First-principles data

davemaoite (CaSiO$_{3}$) in Pm$\bar{3}$m, Hf at the Ca position, on 1 of 8 sublattice sites / N12 (remark: doubtful: the moment doesn't fit the electron count, so bands are partly filled on this k-mesh) / net spin moment of the cell 1.509 μB / largest spin moment on one atom 0.902 μB
β-TiAl$_{2}$O$_{5}$, Ta at the Ti position, on 1 of 6 sublattice sites / r²SCAN+rVV10 / net spin moment of the cell 1 μB / largest spin moment on one atom 0.170 μB